DFT results

r2SCAN meta-GGA gives Ti-for-Ni substitution at the Σ9 (221)[1-10] STGB of CsCl-type NiAl (solute at the Ni site with the most free volume, 1 atom per 0.74 nm²) (remark: not checked against measurements) an E_seg relative to a substitutional site in bulk NiAl (negative if bound) of -0.54 eV.